Simulation summary

Y₂FeC₂(001) slab in C2/m, 11.3 Å thick layer / DFT (PBEsol) / specific surface energy 2.04 J/m2
K₂AgNiBr₆(10-10) slab in R-3, 4.2 Å thick layer / DFT (PBEsol) / specific surface energy 0.19 J/m2
Na₂TlPO₄(100) slab in I-42m, 14.1 Å thick layer / DFT (LDA) (remark: doubtful: it includes the strain energy of another functional's geometry) / specific surface energy 0.62 J/m2
Ba₂SrS₃(001) slab in Immm, 13.2 Å thick layer / DFT (r2SCAN) / specific surface energy 0.71 J/m2
rock-salt GaTe(001) slab, 14.5 Å thick layer / DFT (PBEsol) (remark: doubtful) / specific surface energy 0.33 J/m2
LaPdSn in Pnma, (001) surface, 7.9 Å film / r2SCAN+SOC (remark: doubtful: it includes the strain energy of another functional's geometry) / specific surface energy 1.24 J/m2
ZrSi2 in Cmcm, (100) surface, 7.3 Å film / hybrid DFT (HSE06) (remark: doubtful: it includes the strain energy of another functional's geometry) / specific surface energy 2.13 J/m2
CuGe₂As₃(100) slab in Imm2, 5.9 Å thick layer / DFT (r2SCAN) / specific surface energy 0.67 J/m2
TiRh in Cmcm, (001) surface, 8.5 Å film / DFT (r2SCAN) / specific surface energy 2.17 J/m2
La4Pd2Ag5 in P2/m, (001) surface, 8.9 Å film / MACE-MPA-0 (machine-learned potential) / specific surface energy 0.84 J/m2
TiNiCuAl in F-43m, (110) surface, 4.2 Å film / r2SCAN+rVV10 (remark: doubtful: it includes the strain energy of another functional's geometry) / specific surface energy 2.19 J/m2
Y6PtZn5 in Cmmm, (010) surface, 7.4 Å film / PET-MAD-S 1.6 (machine-learned potential) / specific surface energy 1.17 J/m2
RbKSc2As2O in I4mm, (100) surface, 4.3 Å film / DFT (r2SCAN) / specific surface energy 0.71 J/m2
Ba₂MgF₆(100) slab in I4/mmm, 8.0 Å thick layer / SevenNet-0 (machine-learned potential) / specific surface energy 0.44 J/m2
Co₃Pd(10-10) slab in P6₃/mmc, 8.9 Å thick layer / DFT (PBEsol) / specific surface energy 2.23 J/m2
FeCoSb₄(110) slab in P2/m, 8.4 Å thick layer / HSEsol (remark: doubtful: it includes the strain energy of another functional's geometry) / specific surface energy 0.76 J/m2
SrHfIr₂Al(100) slab in I-4m2, 8.5 Å thick layer / DFT (r2SCAN) / specific surface energy 1.45 J/m2
Y₃CuZn₂(110) slab in P4/mmm, 9.8 Å thick layer / BEEF-vdW (remark: doubtful: it includes the strain energy of another functional's geometry) / specific surface energy 1.10 J/m2
Mn₄Co₃Ni(110) slab in P4/mmm, 4.0 Å thick layer / MACE-MPA-0 (machine-learned potential) / specific surface energy 1.84 J/m2
Ni₂CuIn₂(10-10) slab in P-3m1, 3.6 Å thick layer / N12 (remark: doubtful: it includes the strain energy of another functional's geometry) / specific surface energy 1.45 J/m2
scheelite-type SrCrO₄(001) slab, 6.1 Å thick layer / DFT (PBEsol) / specific surface energy 0.39 J/m2
Hf₄S(001) slab in P2/c, 5.7 Å thick layer / rMS-RPBEl (remark: doubtful: it includes the strain energy of another functional's geometry) / specific surface energy 1.79 J/m2
UBiTe(100) slab in P4/nmm, 6.5 Å thick layer / SevenNet-0 (machine-learned potential) / specific surface energy 0.46 J/m2
B₂NP(100) slab in P-4m2, 7.2 Å thick layer / DFT (LDA) (remark: doubtful: it includes the strain energy of another functional's geometry) / specific surface energy 1.69 J/m2